## A15 Nb3Ga (Pm-3n)
PBEsol results
a: 5.119 Å
density: 8.626 g cm⁻³
mean NN distance: 2.635 Å
avg. distance from Ga to its 12 NNs: 2.862 Å
experimental value: a = 5.171 Å (Cr3Si type, annealed)

## tetragonal MgZnO$_{2}$ (No. 115)
SevenNet-l3i5 (machine-learned potential) results
formation enthalpy: -2.02 eV per atom

## orthorhombic SnGeSeTe (No. 26)
r2SCAN results
electron band mass: 0.18 m_0

## Al3Sn (I4/mmm)
PBE results
remark: doubtful: it includes the strain energy of another functional's geometry
formation enthalpy: 0.17 eV per atom

## monoclinic InGaNAs (No. 7), (2,2) superlattice
PBEsol results
formation enthalpy: 0.01 eV per atom

## orthorhombic Sc$_{2}$TaNbO$_{8}$ (No. 65), (2,2) superlattice
SevenNet-l3i5+D3(BJ) (machine-learned potential) results
formation enthalpy: -3.09 eV per atom

## monoclinic zinc metasilicate (No. 12)
PBE results
formation enthalpy: -2.04 eV per atom
experimental value: ZnSiO3 (phase not stated): formation enthalpy -2.616 eV/atom

## monoclinic SnGe$_{3}$TeSe$_{2}$S (No. 6), (1,1) superlattice
LDA results
electron band mass: 0.24 m_0